1. Cu impurity at the hcp Ru (10-12)[1-210] symmetric tilt GB, 1.46 at/nm² of solute: GGA-PBEsol (remark: the same calculation in r2SCAN missed its lab check) strongest-binding-site segregation energy, relative to the most stable site in bulk Ru (negative if bound) -0.60 eV